First-principles data

Compound & System & Functional & Remark & Result \\
\hline
unsupported 6-cation-layer HfO2 (-111) slab cleaved from the monoclinic P21/c phase & bare, doped with 1 Ba for Hf and 1 O vacancy per 44 Å² cell, dopants in the second cation layer & one-shot HSE06 on r2SCAN+rVV10 orbitals and geometries & not checked against measurements; the k-mesh can miss a band edge & ionization energy of the surface near the dopants 6.97 eV; ionization energy at the surface far from the dopants 7.59 eV; EA (surface nearest the dopants) 1.93 eV; electron affinity of the far surface 2.56 eV; calculated band gap E_g (counting any surface states) 5.03 eV \\
Co on Mo's site beside a vacancy of S in free-standing monolayer 2H-MoS2 & - & rev-vdW-DF2 & a lower bound, as the guest's own compounds aren't counted; not checked against measurements & neutral defect formation energy under Mo-rich conditions, with μ_Co referenced to hcp Co 3.61 eV; neutral defect formation energy under S-rich conditions, with μ_Co referenced to hcp Co 2.27 eV \\
aqueous [Cu(C3H2O4)(H2O)3] & square pyramidal, doublet, ligand bound by 2 carboxyl O; ligand, in any protonation state: malonate & B3LYP-D4/C-PCM with no outer waters & - & max. harmonic vib. freq. 3839 1/cm \\
initially bare amorphous HfO2, after replacing 5.0 O per nm² by 2 Cl each & 1.20 nm² cell & r2SCAN+rVV10 & a rebuilt layer, which a real surface needn't reach; one patch of a glass that a learned potential made & number of back bonds broken in the simulation cell 4 \\